amorphous SiO2 surface with an OH density of 4.1 nm⁻², reaction O-H* + Hf(NMe2)4 → O-Hf(NMe2)3* + HNMe2 (Hf(NMe2)4 = tetrakis(dimethylamido)hafnium) at a full inhibitor layer of CF3COOH (bound by CF3COOH + OH* → C2O2F3* + H2O; 3.4 per nm²), less one molecule per cell,, 1.45 nm² cell | r²SCAN+rVV10 (remark: not checked against measurements; one patch of a glass that a learned potential made; the slab has a lower form) | reaction energy with the products still adsorbed, referenced to the separated reactants: -1.80 eV | ΔE_rxn (separated reactants → separated products): -1.29 eV
α-AlF3(01-12) with one added AlF3 unit, ligand transfer F* + SiCl4 → Cl* + SiFCl3, which hands Cl to the added Al atom (originally bonded to 5 F), 1.92 nm² cell | r²SCAN+rVV10 (remark: not checked against measurements; the product has a lower form) | ΔE_rxn (separated reactants → separated products): 0.72 eV | E_des(product): 1.15 eV
reaction RuO(CH3)F3* + H* → RuOF3* + CH4* on the Ru(0001) surface | optB88-vdW//rev-vdW-DF2 (remark: this method puts whole depositions too far uphill) | Δ_rE for separately adsorbed species: -0.15 eV
scission of surface-bound MoO2(CH3)I into surface-bound MoO2I and CH3 on Mo(321) | optB88-vdW//rev-vdW-DF2 (remark: this method puts whole depositions too far uphill) | Δ_rE for separately adsorbed species: -0.25 eV
pristine W(110), reaction Mo(CO)6 → Mo(CO)5* + CO* at a full inhibitor layer of thiophene (bound by thiophene → C4H4S*; 2.7 per nm²), less one molecule per cell,, 1.48 nm² cell | optB88-vdW//r²SCAN+rVV10 (remark: not checked against measurements; other bonds change too) | reaction energy with the products still adsorbed, referenced to the separated reactants: -3.33 eV
loss of one H atom from adsorbed CH3CHCH2 to the Rh(211) surface, leaving CH2CHCH2* and H* | RPBE//rev-vdW-DF2 (remark: not checked against measurements) | Δ_rE for separately adsorbed species: -0.37 eV
Al–Cl bond cleavage in adsorbed AlCl on Cu(111), leaving Al* and Cl* | optB88-vdW//rev-vdW-DF2 (remark: this method puts whole depositions too far uphill) | Δ_rE for separately adsorbed species: 0.90 eV
amorphous TiO2 with 4.1 OH per nm², reaction O-H* + MoO2Cl2 → O-MoO2Cl* + HCl at a full inhibitor layer of 3-hexyne (bound by hexyne + H* → C6H11*; 2.7 per nm²), 1.46 nm² cell | HSE06-D3(BJ)//r²SCAN+rVV10 (remark: not checked against measurements; one patch of a glass that a learned potential made; the separated products may be too high) | ΔE_rxn (separated reactants → separated products): -0.21 eV
loss of one H atom from adsorbed CH3O to the Ir(211) surface, leaving HCHO* and H* | rev-vdW-DF2 (remark: not checked against measurements) | Δ_rE for separately adsorbed species: -0.49 eV
amorphous Si3N4 with 4.3 NH2 and 4.3 NH per nm², reaction [C2H3O2]* + MoO2Cl2 → Cl* + [C2H3O2]MoO2Cl at a full inhibitor layer of acetic acid (bound by AcOH + NH2* → C2H3O2* + NH3; 4.3 per nm²), less one molecule per cell,, 1.16 nm² cell | r²SCAN+rVV10 (remark: not checked against measurements; its edge-sharing tetrahedra may be unusually reactive; one patch of a glass that a learned potential made; the slab has a lower form) | reaction energy with the products still adsorbed, referenced to the separated reactants: -0.04 eV | ΔE_rxn (separated reactants → separated products): 0.24 eV